DFT results

We ran r2SCAN on Ni6CuAgAl4 (I4/mmm) and found that its speed of sound (shear waves, polycrystal) is 2.899 km/s and its Debye temperature from elastic constants is 424.1 K.